Formula	Symmetry	System	Functional	Result
Li2UO4	I4/mmm	-	HISS+SOC	calculated min. direct gap 4.926 eV
NbNiSi	P6_3mc	-	DFT (PBEsol)	atomic volume 13.5 Å³ per atom
Mg2ZnCo2O5	Imm2	-	DFT (PBEsol)	atomic volume 11.6 Å³ per atom
Ca3S2Te	P-3m1	-	PBEsol+D3(BJ)	ΔEf -2.12 eV atom⁻¹
ordered Mg0.75Cd0.25S0.75Se0.25	Cm	-	DFT (LDA)	ΔEf -1.18 eV atom⁻¹
SrAcInO4	I4mm	-	SevenNet-0+D3(BJ) (machine-learned potential)	elastic stiffness constant C44 49.00 GPa; isotropic Poisson ratio (VRH) 0.306; longitudinal wave speed cL in a polycrystal 5.166 km/s; speed of sound (shear waves, polycrystal) 2.734 km/s; Debye temperature from elastic constants 363.5 K
ilmenite-type ZnGeO3	-	-	DFT (PBEsol)	lowest Γ-point phonon frequency excluding acoustic modes (imaginary reported as negative) 125.8 1/cm; one-third of the trace of the high-frequency dielectric tensor 4.467; n∞ (orientational average) 2.113; Δn (ne − no) -0.047
ordered CoGeS0.5Te1.5	R3m	using the Sn2Ge2STe3 cell parameters	PBEsol+DMFT	calculated energy band gap 0.00 eV